{"formula": "triclinic AlBr₃Cl₃Rb", "sg": "P1", "xc": "HSE06", "remark": "doubtful: it includes the strain energy of another functional's geometry", "energy of mixing from RbAlBr6 and RbAlCl6 in the P1 structure [meV/atom]": 6.826}